DFT results

Crystal  Case  Functional  Remark  Change in zero-point energy from the isolated gas molecule and empty glass to the transition state [eV]
amorphous carbon-doped silicon oxide (SiCOH) with a methyl/Si molar ratio of two thirds (represented by Si₂₇C₁₈O₄₅H₅₄)  reaction Si-CH3 + H2 → Si-H + CH4 of one molecule with one Si-CH3 bond, representative scissile bond of 1.83 Å, attacked Si center bearing 3 O and 1 C, departing C bearing 3 H and 1 Si, angled 109°, 111° and 112° from that bond  r2SCAN+rVV10  the glass is a bond-switching model; other bonds change too  0.14